Calculated properties

monoclinic GaS (gallium monosulfide) (space group C2/m, no. 12), 2D form, 1 layer
functional: LDA
hole eff. mass (directional harmonic avg.): 1.020 m_e

Fe2CoNi3 (space group P-3m1)
functional: PBEsol
isotropic aggregate V_S: 3.292 km/s
Debye temperature (elastic): 498.0 K

trigonal Co5Pt3Ni6 (space group P3m1, no. 156)
functional: PET-OMat-S (machine-learned potential)
E_f: 0.04 eV/atom

orthorhombic V11Fe (space group Immm, no. 71), (001) surface plane, 6.2 Å film
functional: r²SCAN
work function φ: 4.89 eV

InAl5P2As4 (space group Pm), neutral O interstitial, 24-atom cell, from the pure elements
functional: LDA
remark: doubtful: it includes the strain energy of another functional's geometry
formation enthalpy: -2.67 eV

orthorhombic BaSr2O3 (space group Immm, no. 71), (100) surface plane, 9.2 Å film
functional: LDA
remark: doubtful: it includes the strain energy of another functional's geometry
surface formation energy: 1.22 J/m2

orthorhombic GeSi3C3Sn (space group Amm2, no. 38), (010) surface plane, 13.8 Å film
functional: r2SCAN+SOC
surface formation energy: 1.54 J/m2

MgLa2O4 (space group Cmce)
functional: PBEsol
calculated largest eigenvalue gap in the neighborhood of the Fermi level: 3.299 eV
calculated highest occupied to lowest unoccupied eigenvalue gap: 3.299 eV

Y7Pd2S2, (010) slab, about 15 Å thick (on the ordered crystal's own axes), with Bi for the outermost Y
functional: PBEsol
D(E) averaged from about 0.2 eV below to about 0.2 eV above E_F: 1.024 states/eV per atom

monoclinic Sr2MgPt2Sn3 (space group Cm, no. 8), (010) surface plane, 11.1 Å film
functional: r²SCAN
surface formation energy: 0.95 J/m2

orthorhombic Al5P2Sb3 (space group Imm2, no. 44)
functional: PBEsol
frequency of the lowest Γ-point optical mode (negative values denote imaginary frequencies): 52.79 cm^-1

V2MoSi (space group Ama2), neutral Mo vacancy, 32-atom cell, from the pure elements
functional: r2SCAN+SOC
formation enthalpy: 3.10 eV

trigonal Ca3PdGa3Ge2 (space group P31m, no. 157), Al atom occupying a Ge lattice site, 1 in 6
functional: r²SCAN
lattice constant a: 6.952 Å
lattice constant c: 4.394 Å
avg. dopant–NN distance (9 neighbors): 2.946 Å
change in average atomic volume: 0.905 %

tetragonal TiMnRh2 (space group P4/mmm, no. 123)
functional: SevenNet-l3i5 (machine-learned potential)
remark: without LO-TO splitting
highest optical phonon frequency at Γ: 247 cm^-1

MgHgZnS3 (space group Imm2)
functional: mTASK
average electron effective mass: 0.27 m_e

monoclinic Co2AgCu2Al5 (space group Cm, no. 8), (010) surface plane, 6.0 Å film
functional: HSE12s
work function φ: 4.52 eV